We ran r²SCAN-D4//ωB97X-D3(BJ) on the reaction of TaF5 with N2H4 to form Ta(NH2NH)F4 and HF in the gas phase (remark: the same calculation in ωB97M-V missed its lab check on transition metals' reaction enthalpies) and found that its enthalpy change of the reaction at 298 K is 31.0 kJ mol⁻¹.